## ScNbSe2Te2 in P-6m2
PBE+D3(BJ) results
atomic volume: 25 Å³ per atom

## Nb₃VSe₄Te₄ in P3m1, #156, (101̄0) in-plane biaxial strain of +3%
PBE+D3(BJ) results
atomic volume: 23 Å³ per atom

## pyrochlore lanthanum stannate, (001) in-plane biaxial strain of -3%
DFT-PBEsol results
atomic volume: 13 Å³ per atom

## Co₃NiV₈ in Pm3̄m, #221
PET-OMat-S (machine-learned potential) results
atomic volume: 14 Å³ per atom